First-principles data

crystal; symmetry; functional; result
TiIrSi; Pnma; r²SCAN; "logarithmic average phonon frequency ω_log 17.7 meV; clean-limit London penetration depth (r2SCAN) 107 nm; coherence length ξ of the defect-free superconductor calculated with the r2SCAN functional 17 nm; r2SCAN superconducting gap anisotropy on the Fermi surface 25 %; r2SCAN product λ⟨ω²⟩ of EPC constant and mean square phonon frequency 434 meV²"
wurtzite GeSi; P63mc; r²SCAN+rVV10; "volumetric mass density 3.95 g/cc; E_compound − E_competing phases 27 meV per atom; atomisation energy per atom 4.41 eV per atom"
Ca2ScNbO6; R3; r²SCAN, for one domain at 0 K; abs(d33) 18.0 pC/N
Ag(NH3)Br; P21/m; r²SCAN; clamped-ion dielectric permittivity ε(∞) 3.55
LuOs3B2; P6/mmm; time-dependent LDA; main peak position of the TDDFT energy-loss function 24.1 eV
Li3NiSi; R3m; PBEsol; "volumetric mass density 2.85 g/cc; density of states at the Fermi level 0.22 per eV per atom"
MnAl2Te4; I-4; r²SCAN+rVV10; volume 31.5 Å^3/atom
ZrRu2Zn; Fm-3m; r²SCAN+rVV10; "solar absorptance of a flat surface 38 %; −ε1/ε2 at 633 nm 0.00; reflectivity at 633 nm 46 %; luminous transmittance in daylight (10 nm film) 30 %; polarization contrast in reflectance at 633 nm 0 points; avg. imaginary dielectric constant from band-to-band transitions (800–2500 nm) 64.4"